{"compound": "α-In2Se3 homobilayer (both tetrahedrally coordinated sides at the interface) switching from AcBbA BcCaB to AcBbA CaAbC by interlayer sliding", "system": "biaxial strain ε = -4%, site order: bottom to top, uppercase = anion", "method": "DFT (LDA)", "remark": "not checked against measurements; a layer's own planes slip at some shifts, so it may keep its form only by symmetry; the LDA lacks long-range dispersion", "interlayer BE [meV/Å^2]": 9.72}
{"compound": "5-layer stack of WS2 in AbA BcB CbC BaB AcA stacking", "system": "stacking sequence read from the bottom up, capital letters denote anions", "method": "DFT (LDA)", "remark": "not checked against measurements; the LDA lacks long-range dispersion", "interlayer binding energy per interface [meV/Å^2]": 12.24}